Crystal & System & Theory & Remark & Mean phonon-defect scattering rate from the mass change alone (2 THz) [ns⁻¹] & Mean phonon-defect scattering rate from the mass change alone (3 THz) [ns⁻¹] & Mean phonon-defect scattering rate from the mass change alone (4 THz) [ns⁻¹] & Mean phonon-defect scattering rate from the mass change alone (6 THz) [ns⁻¹] & Mean phonon-defect scattering rate from the mass change alone (8 THz) [ns⁻¹] & Mean phonon-defect scattering rate from the mass change alone (12 THz) [ns⁻¹] \\
\hline
4H-SiC & Pd$_{\mathrm{Si}}$, 4H phase, 1×10²⁰ defects/cm³ on Si h sites, -1 charge state, spin moment 3 μ$_B$ each, excluding scattering by free carriers & HSE06 (partly with r2SCAN force constants) + T-matrix and Boltzmann transport & the same calculation in r2SCAN missed its lab check on dopants that give free carriers; leaves out scattering by the defect's spin or reorientation; from a small supercell, whose images affect the defect strongly & 0.69 & 5.1 & 31 & 360 & 86 & 64 \\